First-principles data

We ran r2SCAN+rVV10 on Cu_6 on clean monoclinic WO3(001) (energetically best arrangement flat on the substrate) (remark: the flat form isn't level) and found that its minimum Cu-Cu interatomic distance in the cluster is 2.27 Å, its shortest adsorbate–O(surface) distance is 1.88 Å, its cluster net charge from Bader analysis is 1.83 e, its Σm_Hirshfeld over the cluster atoms (spin only) is 0.0 Bohr magnetons and its E_adh, frozen free-cluster reference (positive = bound) is 7.62 eV.